First-principles data

LiGa4VO8 (space group C2/m) | r2SCAN+U | enthalpy of formation -2.28 eV/atom
SrSiF6 (space group F-43m) | GGA-PBE | enthalpy of formation -3.46 eV/atom
MgHf2O5 (space group C2/m) | HSE | enthalpy of formation -3.29 eV/atom
NaTl2AlF6 (space group Fm-3m) | r²SCAN | enthalpy of formation -3.00 eV/atom
LaLuO3 (space group P3m1) | HSE | enthalpy of formation -3.50 eV/atom
K2Ac3Te4 (space group P-3m1) | r²SCAN | enthalpy of formation -1.56 eV/atom
Ca2MgMn2P2O2 (space group I4/mmm) | r²SCAN | enthalpy of formation -1.89 eV/atom
Ta3SI7 (space group P3m1) | r2SCAN+D3 | enthalpy of formation -0.65 eV/atom